compound; system; theory; remark; result
In-segregated Cu(111)/Ti(0001) coincidence interface; areal solute density 1/0.66 nm⁻², commensurate 4:3 surface cells, θ = 30°, ε(Ti) = -0.6%, -0.6%; RPBE; "the same calculation in r2SCAN missed its lab check; an idealized interface, with no sites tried inside the Ti; the conductor would break within itself first"; Rice-Wang change in cleavage work per impurity atom (negative when embrittling), impurity left on the Ti side of the cleaved interface -0.83 eV
nickel impurity at the CSL Σ3 (111)[1-10] symmetric tilt boundary in face-centred cubic rhodium; Γ = 1/0.75 atoms/nm²; DFT-PBEsol; only its sign in r2SCAN was checked against measurements; Rice-Wang strengthening energy per solute atom (positive = strengthening, negative = embrittling), solute in its most stable site on either fracture surface -0.04 eV
Ni on the W site at the (114)[1-10] symmetric tilt grain boundary in C11b WSi2; Γ = 1/0.82 atoms/nm²; DFT-PBEsol; not checked against measurements; Rice-Wang strengthening energy per solute atom (positive = strengthening, negative = embrittling), solute in its most stable site on either fracture surface -0.72 eV
Cl atom occupying an interfacial Si site in the NiSi2(111)/3C-SiC(111) coincidence structure (both slabs Si-terminated); 1.13 nm² of interface per solute atom, surface cell ratio 9:13, relative rotation 13.9°, residual SiC strain 2.9% / 2.9%; RPBE; "the same calculation in r2SCAN missed its lab check; an idealized interface, with no sites tried inside the SiC; the conductor would break within itself first"; Rice-Wang embrittlement energy per solute atom, signed negative for embrittlers and positive for cohesion enhancers, solute ending up on the NiSi2 fracture surface -1.22 eV
Cu(Fe) Σ11 (113)/[1-10] symmetric tilt grain boundary, fcc Cu host with Fe at the boundary; Γ = 1/0.85 atoms/nm²; DFT-PBEsol; only its sign in r2SCAN was checked against measurements; Rice-Wang change in cleavage work per impurity atom (negative when embrittling), impurity left in place on cleavage 0.39 eV
Al at the coincidence interface of Rh(111) with TiN(001); one solute atom per 1.00 nm², matched at 16:11 surface cells, rotated by 4.3°, TiN strained by 2.4% and -0.8%; RPBE; "the same calculation in r2SCAN missed its lab check; an idealized interface, with no sites tried inside the TiN"; Rice-Wang change in cleavage work per impurity atom (negative when embrittling), impurity left on the Rh side of the cleaved interface -0.06 eV
Mn at the Ir(111)/TiN(001) coincidence interface; 1.02 nm² of interface per solute atom, surface cell ratio 16:11, relative rotation 4.3°, residual TiN strain 3.6% / 0.3%; RPBE; "the same calculation in r2SCAN missed its lab check; an idealized interface, with no sites tried inside the TiN"; Rice-Wang embrittlement energy per solute atom, signed negative for embrittlers and positive for cohesion enhancers, solute ending up on the TiN fracture surface 2.93 eV
S solute at the Σ9(114)[1-10] STGB in bcc W; Γ = 1/0.85 atoms/nm²; RPBE; only its sign in r2SCAN was checked against measurements; Rice-Wang strengthening energy per solute atom (positive = strengthening, negative = embrittling), solute in its most stable site on either fracture surface -2.52 eV